{"compound": "the sublimation Ga2(OSiMe3)2H4(s) → Ga2(OSiMe3)2H4(g)", "system": "molecular crystal, space group C2/c, 2 formula units per primitive cell, hypothetical packing copied from the Al analogue", "method": "r²SCAN+rVV10//rev-vdW-DF2", "remark": "the same calculation in rev-vdW-DF2 missed its lab check on differences between like compounds", "energy of sublimation in the static-lattice approximation [kJ mol⁻¹]": 87.5, "estimated sublimation enthalpy ΔH_sub at 298 K (static ΔE_sub − 2RT) [kJ mol⁻¹]": 82.5}
{"compound": "sublimation Al2(NEt2)2H4(s) → Al2(NEt2)2H4(g)", "system": "molecular crystal, space group P21/c, 2 formula units per primitive cell", "method": "r²SCAN+rVV10//rev-vdW-DF2", "remark": "the same calculation in rev-vdW-DF2 missed its lab check on differences between like compounds", "energy of sublimation in the static-lattice approximation [kJ mol⁻¹]": 93.1, "ΔH_sub(298 K) [kJ mol⁻¹]": 89.2}
{"compound": "solid Os(tfac)2(CO)2", "system": "molecular crystal, space group P-1, 2 formula units per primitive cell, hypothetical packing copied from the Ru analogue, an ordered model of a disordered crystal", "method": "PBE0-D4//rev-vdW-DF2", "remark": "the same calculation in rev-vdW-DF2 missed its lab check on differences between like compounds", "energy of sublimation in the static-lattice approximation [kJ mol⁻¹]": 99.5, "estimated sublimation enthalpy ΔH_sub at 298 K (static ΔE_sub − 2RT) [kJ mol⁻¹]": 94.5, "D4 dispersion contribution to the static sublimation energy [kJ mol⁻¹]": 106.8}
{"compound": "the sublimation Ga2(C5H9O2)2(Et)4(s) → Ga2(C5H9O2)2(Et)4(g) (C5H9O2 has SMILES [O-]CC1CCCO1)", "system": "molecular crystal, space group P21/c, 4 formula units per primitive cell, hypothetical packing copied from the Al analogue", "method": "r²SCAN-D4//rev-vdW-DF2", "remark": "the same calculation in rev-vdW-DF2 missed its lab check on differences between like compounds", "energy of sublimation in the static-lattice approximation [kJ mol⁻¹]": 124.3, "estimated sublimation enthalpy ΔH_sub at 298 K (static ΔE_sub − 2RT) [kJ mol⁻¹]": 119.3, "D4 dispersion contribution to the static sublimation energy [kJ mol⁻¹]": 84.6}
{"compound": "solid Ru(C10H14)(acac)2 (C10H14 has SMILES CC1=CCC2C=CCC1C2)", "system": "molecular crystal, space group P21/c, 4 formula units per primitive cell", "method": "PBE0-D4//rev-vdW-DF2", "remark": "the same calculation in rev-vdW-DF2 missed its lab check on differences between like compounds", "energy of sublimation in the static-lattice approximation [kJ mol⁻¹]": 113.3, "estimated sublimation enthalpy ΔH_sub at 298 K (static ΔE_sub − 2RT) [kJ mol⁻¹]": 108.3, "D4 dispersion contribution to the static sublimation energy [kJ mol⁻¹]": 132.6}
{"compound": "sublimation 1/2 Ag2(C10H19N2)2(s) → AgC10H19N2(g) (C10H19N2 has SMILES CC(C)(C)N=C1CCC(C)(C)[N-]1)", "system": "molecular crystal, space group P21/c, 2 formula units per primitive cell", "method": "PBE0-D4//rev-vdW-DF2", "remark": "the same calculation in rev-vdW-DF2 missed its lab check on differences between like compounds", "energy of sublimation in the static-lattice approximation [kJ mol⁻¹]": 243.9, "estimated sublimation enthalpy ΔH_sub at 298 K (static ΔE_sub − 2RT) [kJ mol⁻¹]": 238.9}
{"compound": "solid Ir(C6H10)(C5H5) (C6H10 has SMILES C=CCCC=C)", "system": "molecular crystal, space group Pc, 2 formula units per primitive cell, hypothetical packing copied from the Co analogue, an ordered model of a disordered crystal", "method": "PBE0-D4//rev-vdW-DF2", "remark": "the same calculation in rev-vdW-DF2 missed its lab check on differences between like compounds", "energy of sublimation in the static-lattice approximation [kJ mol⁻¹]": 85.4, "estimated sublimation enthalpy ΔH_sub at 298 K (static ΔE_sub − 2RT) [kJ mol⁻¹]": 80.5, "D4 dispersion contribution to the static sublimation energy [kJ mol⁻¹]": 91.6}
{"compound": "solid Rh(C8H12)(C7H7O) (C8H12 has SMILES CC1=C(C)C(C)=C1C, C7H7O has SMILES CC([O-])=C1C=CC=C1)", "system": "molecular crystal, space group P-1, 2 formula units per primitive cell, hypothetical packing copied from the Co analogue", "method": "r²SCAN-D4//rev-vdW-DF2", "remark": "the same calculation in rev-vdW-DF2 missed its lab check on differences between like compounds", "energy of sublimation in the static-lattice approximation [kJ mol⁻¹]": 103.7, "estimated sublimation enthalpy ΔH_sub at 298 K (static ΔE_sub − 2RT) [kJ mol⁻¹]": 98.8, "D4 dispersion contribution to the static sublimation energy [kJ mol⁻¹]": 62.6}
{"compound": "solid Zn(C8H16NS2)2 (C8H16NS2 has SMILES CCCN(C(=S)[S-])C(C)CC)", "system": "molecular crystal, space group P21/c, 4 formula units per primitive cell, an ordered model of a disordered crystal", "method": "PBE0-D4//rev-vdW-DF2", "remark": "the same calculation in rev-vdW-DF2 missed its lab check on differences between like compounds", "energy of sublimation in the static-lattice approximation [kJ mol⁻¹]": 155.7, "ΔH_sub(298 K) [kJ mol⁻¹]": 152.1, "D4 dispersion contribution to the static sublimation energy [kJ mol⁻¹]": 166.8}
{"compound": "sublimation Cu4(C3H9O3P)4(O2CCF3)4(s) → Cu4(C3H9O3P)4(O2CCF3)4(g) (C3H9O3P has SMILES COP(OC)OC)", "system": "molecular crystal, space group P-1, 2 formula units per primitive cell, an ordered model of a disordered crystal", "method": "r²SCAN+rVV10//rev-vdW-DF2", "remark": "the same calculation in rev-vdW-DF2 missed its lab check on differences between like compounds", "energy of sublimation in the static-lattice approximation [kJ mol⁻¹]": 252.0, "ΔH_sub(298 K) [kJ mol⁻¹]": 245.2}
{"compound": "solid Co(C6H10)(C5H5) (C6H10 has SMILES C=CCCC=C)", "system": "molecular crystal, space group Pc, 2 formula units per primitive cell, an ordered model of a disordered crystal", "method": "r²SCAN+rVV10//rev-vdW-DF2", "remark": "the same calculation in rev-vdW-DF2 missed its lab check on differences between like compounds", "energy of sublimation in the static-lattice approximation [kJ mol⁻¹]": 93.8, "estimated sublimation enthalpy ΔH_sub at 298 K (static ΔE_sub − 2RT) [kJ mol⁻¹]": 88.9}
{"compound": "solid Fe(C8H7F3NOS)2(OtBu) (C8H7F3NOS has SMILES Cc1nc(C=C([O-])C(F)(F)F)sc1C)", "system": "molecular crystal, space group P-1, 2 formula units per primitive cell", "method": "r²SCAN+rVV10//rev-vdW-DF2", "remark": "the same calculation in rev-vdW-DF2 missed its lab check on differences between like compounds", "energy of sublimation in the static-lattice approximation [kJ mol⁻¹]": 196.7, "estimated sublimation enthalpy ΔH_sub at 298 K (static ΔE_sub − 2RT) [kJ mol⁻¹]": 191.8}
{"compound": "solid Mn(CO)5Br", "system": "molecular crystal, space group Pnma, 4 formula units per primitive cell", "method": "PBE0-D4//rev-vdW-DF2", "remark": "the same calculation in rev-vdW-DF2 missed its lab check on differences between like compounds", "energy of sublimation in the static-lattice approximation [kJ mol⁻¹]": 87.2, "ΔH_sub(298 K) [kJ mol⁻¹]": 82.4, "D4 dispersion contribution to the static sublimation energy [kJ mol⁻¹]": 82.2}
{"compound": "sublimation Ti2(C4H11N)4(NtBu)2Cl4(s) → Ti2(C4H11N)4(NtBu)2Cl4(g) (C4H11N has SMILES CC(C)(C)N)", "system": "molecular crystal, space group P21/c, 2 formula units per primitive cell", "method": "PBE0-D4//rev-vdW-DF2", "remark": "the same calculation in rev-vdW-DF2 missed its lab check on differences between like compounds", "energy of sublimation in the static-lattice approximation [kJ mol⁻¹]": 176.4, "estimated sublimation enthalpy ΔH_sub at 298 K (static ΔE_sub − 2RT) [kJ mol⁻¹]": 171.5, "D4 dispersion contribution to the static sublimation energy [kJ mol⁻¹]": 181.7}
{"compound": "solid C12H26Br2N2Si (SMILES CC1C(C)N(C(C)(C)C)[Si](Br)(Br)N1C(C)(C)C)", "system": "molecular crystal, space group P21/c, 4 formula units per primitive cell, an ordered model of a disordered crystal", "method": "rev-vdW-DF2", "remark": "this method missed its lab check on differences between like compounds; this functional's sublimation energies depend on the pseudopotentials", "energy of sublimation in the static-lattice approximation [kJ mol⁻¹]": 102.7, "estimated sublimation enthalpy ΔH_sub at 298 K (static ΔE_sub − 2RT) [kJ mol⁻¹]": 97.8, "static sublimation energy without molecular relaxation [kJ mol⁻¹]": 105.2, "molecular relaxation energy (gas-phase minimum minus isolated molecule at its crystal geometry) [kJ mol⁻¹]": -2.5}
{"compound": "sublimation Ta2(OiPr)8(OMe)2(s) → Ta2(OiPr)8(OMe)2(g)", "system": "molecular crystal, space group P-1, 1 formula unit per primitive cell", "method": "rev-vdW-DF2", "remark": "this method missed its lab check on differences between like compounds; this functional's sublimation energies depend on the pseudopotentials", "energy of sublimation in the static-lattice approximation [kJ mol⁻¹]": 151.7, "ΔH_sub(298 K) [kJ mol⁻¹]": 149.3, "static sublimation energy without molecular relaxation [kJ mol⁻¹]": 159.7, "molecular relaxation energy (gas-phase minimum minus isolated molecule at its crystal geometry) [kJ mol⁻¹]": -7.9}
{"compound": "solid Ru(C5H6ClO2)3 (C5H6ClO2 has SMILES CC(=O)C(Cl)=C(C)[O-])", "system": "molecular crystal, space group C2/c, 2 formula units per primitive cell, hypothetical packing copied from the Fe analogue", "method": "PBE0-D4//rev-vdW-DF2", "remark": "the same calculation in rev-vdW-DF2 missed its lab check on differences between like compounds", "energy of sublimation in the static-lattice approximation [kJ mol⁻¹]": 134.0, "estimated sublimation enthalpy ΔH_sub at 298 K (static ΔE_sub − 2RT) [kJ mol⁻¹]": 129.0, "D4 dispersion contribution to the static sublimation energy [kJ mol⁻¹]": 159.4}
{"compound": "solid Ta(C5H10N)5 (C5H10N has SMILES C1CC[N-]CC1)", "system": "molecular crystal, space group P21/c, 4 formula units per primitive cell", "method": "rev-vdW-DF2", "remark": "this method missed its lab check on differences between like compounds; this functional's sublimation energies depend on the pseudopotentials", "energy of sublimation in the static-lattice approximation [kJ mol⁻¹]": 152.7, "estimated sublimation enthalpy ΔH_sub at 298 K (static ΔE_sub − 2RT) [kJ mol⁻¹]": 147.7, "static sublimation energy without molecular relaxation [kJ mol⁻¹]": 161.6, "molecular relaxation energy (gas-phase minimum minus isolated molecule at its crystal geometry) [kJ mol⁻¹]": -8.9}
{"compound": "Mo(C6H6)2(s)", "system": "molecular crystal, space group Pa-3, 4 formula units per primitive cell, hypothetical packing copied from the Cr analogue", "method": "rev-vdW-DF2", "remark": "this method missed its lab check on differences between like compounds; the crystal wasn't fully relaxed; this functional's sublimation energies depend on the pseudopotentials", "energy of sublimation in the static-lattice approximation [kJ mol⁻¹]": 98.5, "ΔH_sub(298 K) [kJ mol⁻¹]": 93.7, "static sublimation energy without molecular relaxation [kJ mol⁻¹]": 99.6, "molecular relaxation energy (gas-phase minimum minus isolated molecule at its crystal geometry) [kJ mol⁻¹]": -1.1}
{"compound": "Co(C5H5)2(s)", "system": "molecular crystal, space group P21/c, 2 formula units per primitive cell, hypothetical packing copied from the Fe analogue", "method": "rev-vdW-DF2", "remark": "this method missed its lab check on differences between like compounds; this functional's sublimation energies depend on the pseudopotentials", "energy of sublimation in the static-lattice approximation [kJ mol⁻¹]": 83.1, "ΔH_sub(298 K) [kJ mol⁻¹]": 77.6, "static sublimation energy without molecular relaxation [kJ mol⁻¹]": 85.4, "molecular relaxation energy (gas-phase minimum minus isolated molecule at its crystal geometry) [kJ mol⁻¹]": -2.3}
{"compound": "sublimation 1/2 Al2(StBu)6(s) → AlC12H27S3(g)", "system": "molecular crystal, space group P-1, 1 formula unit per primitive cell, an ordered model of a disordered crystal", "method": "r²SCAN-D4//rev-vdW-DF2", "remark": "the same calculation in rev-vdW-DF2 missed its lab check on differences between like compounds", "energy of sublimation in the static-lattice approximation [kJ mol⁻¹]": 161.0, "estimated sublimation enthalpy ΔH_sub at 298 K (static ΔE_sub − 2RT) [kJ mol⁻¹]": 156.1}
{"compound": "sublimation Al6(C3H7N)6H6(s) → Al6(C3H7N)6H6(g) (C3H7N has SMILES CC(C)[N-2])", "system": "molecular crystal, space group P-1, 4 formula units per primitive cell", "method": "r²SCAN+rVV10//rev-vdW-DF2", "remark": "the same calculation in rev-vdW-DF2 missed its lab check on differences between like compounds", "energy of sublimation in the static-lattice approximation [kJ mol⁻¹]": 147.8, "estimated sublimation enthalpy ΔH_sub at 298 K (static ΔE_sub − 2RT) [kJ mol⁻¹]": 142.8}
{"compound": "sublimation 1/2 Rh2(C5HF6N2)4(MeCN)2(s) → RhC12F12H5N5(g) (C5HF6N2 has SMILES FC(F)(F)c1cc(C(F)(F)F)[n-]n1)", "system": "molecular crystal, space group P-1, 1 formula unit per primitive cell", "method": "r²SCAN-D4//rev-vdW-DF2", "remark": "the same calculation in rev-vdW-DF2 missed its lab check on differences between like compounds", "energy of sublimation in the static-lattice approximation [kJ mol⁻¹]": 361.0, "estimated sublimation enthalpy ΔH_sub at 298 K (static ΔE_sub − 2RT) [kJ mol⁻¹]": 356.0}
{"compound": "solid C4H11ClGe (SMILES [CH3][Ge]([CH3])([CH3])[CH2]Cl)", "system": "molecular crystal, space group Pna21, 4 formula units per primitive cell, hypothetical packing copied from the Si analogue", "method": "PBE0-D4//rev-vdW-DF2", "remark": "the same calculation in rev-vdW-DF2 missed its lab check on differences between like compounds", "energy of sublimation in the static-lattice approximation [kJ mol⁻¹]": 56.8, "ΔH_sub(298 K) [kJ mol⁻¹]": 51.7, "D4 dispersion contribution to the static sublimation energy [kJ mol⁻¹]": 56.0}
{"compound": "solid Hf(C6H10NO)2(NEt2)2 (C6H10NO has SMILES CN=C(C)C=C(C)[O-])", "system": "molecular crystal, space group C2/c, 2 formula units per primitive cell, hypothetical packing copied from the Zr analogue", "method": "r²SCAN+rVV10//rev-vdW-DF2", "remark": "the same calculation in rev-vdW-DF2 missed its lab check on differences between like compounds", "energy of sublimation in the static-lattice approximation [kJ mol⁻¹]": 140.4, "estimated sublimation enthalpy ΔH_sub at 298 K (static ΔE_sub − 2RT) [kJ mol⁻¹]": 135.5}
{"compound": "the sublimation Zn2(S2CNEt2)4(s) → Zn2(S2CNEt2)4(g)", "system": "molecular crystal, space group P21/c, 2 formula units per primitive cell", "method": "rev-vdW-DF2", "remark": "this method missed its lab check on differences between like compounds; this functional's sublimation energies depend on the pseudopotentials", "energy of sublimation in the static-lattice approximation [kJ mol⁻¹]": 255.7, "ΔH_sub(298 K) [kJ mol⁻¹]": 251.5, "static sublimation energy without molecular relaxation [kJ mol⁻¹]": 268.8, "molecular relaxation energy (gas-phase minimum minus isolated molecule at its crystal geometry) [kJ mol⁻¹]": -13.1}
{"compound": "solid Ti2(C4H10Se2)Cl8 (C4H10Se2 has SMILES CC[Se][Se]CC)", "system": "molecular crystal, space group P3121, 3 formula units per primitive cell", "method": "r²SCAN-D4//rev-vdW-DF2", "remark": "the same calculation in rev-vdW-DF2 missed its lab check on differences between like compounds", "energy of sublimation in the static-lattice approximation [kJ mol⁻¹]": 119.1, "ΔH_sub(298 K) [kJ mol⁻¹]": 114.9, "D4 dispersion contribution to the static sublimation energy [kJ mol⁻¹]": 70.7}
{"compound": "solid Fe(C5Me5)2", "system": "molecular crystal, space group Cmce, 2 formula units per primitive cell", "method": "PBE0-D4//rev-vdW-DF2", "remark": "the same calculation in rev-vdW-DF2 missed its lab check on differences between like compounds", "energy of sublimation in the static-lattice approximation [kJ mol⁻¹]": 96.2, "ΔH_sub(298 K) [kJ mol⁻¹]": 92.2, "D4 dispersion contribution to the static sublimation energy [kJ mol⁻¹]": 111.7}
{"compound": "sublimation 1/2 Ga2(tBu-dad)2H2(s) → GaC10H21N2(g)", "system": "molecular crystal, space group P21/c, 2 formula units per primitive cell, an ordered model of a disordered crystal", "method": "rev-vdW-DF2", "remark": "this method missed its lab check on differences between like compounds; this functional's sublimation energies depend on the pseudopotentials", "energy of sublimation in the static-lattice approximation [kJ mol⁻¹]": 120.1, "estimated sublimation enthalpy ΔH_sub at 298 K (static ΔE_sub − 2RT) [kJ mol⁻¹]": 115.1}
{"compound": "solid Ti(C5H4tBu)2Cl2", "system": "molecular crystal, space group P21, 2 formula units per primitive cell", "method": "r²SCAN-D4//rev-vdW-DF2", "remark": "the same calculation in rev-vdW-DF2 missed its lab check on differences between like compounds", "energy of sublimation in the static-lattice approximation [kJ mol⁻¹]": 125.9, "estimated sublimation enthalpy ΔH_sub at 298 K (static ΔE_sub − 2RT) [kJ mol⁻¹]": 120.9, "D4 dispersion contribution to the static sublimation energy [kJ mol⁻¹]": 73.9}
{"compound": "InBr3(s) → InBr3(g)", "system": "layered structure, space group C2/m, 2 formula units per primitive cell", "method": "PBE0-D4//rev-vdW-DF2", "remark": "the same calculation in rev-vdW-DF2 missed its lab check on differences between like compounds; the volume may be wrong, to judge by measurements", "energy of sublimation in the static-lattice approximation [kJ mol⁻¹]": 150.1, "ΔH_sub(298 K) [kJ mol⁻¹]": 145.2, "D4 dispersion contribution to the static sublimation energy [kJ mol⁻¹]": 82.9}
{"compound": "AsF5(s)", "system": "molecular crystal, space group P63/mmc, 2 formula units per primitive cell", "method": "r²SCAN+rVV10//rev-vdW-DF2", "remark": "the same calculation in rev-vdW-DF2 missed its lab check on differences between like compounds", "energy of sublimation in the static-lattice approximation [kJ mol⁻¹]": 45.7, "ΔH_sub(298 K) [kJ mol⁻¹]": 40.7}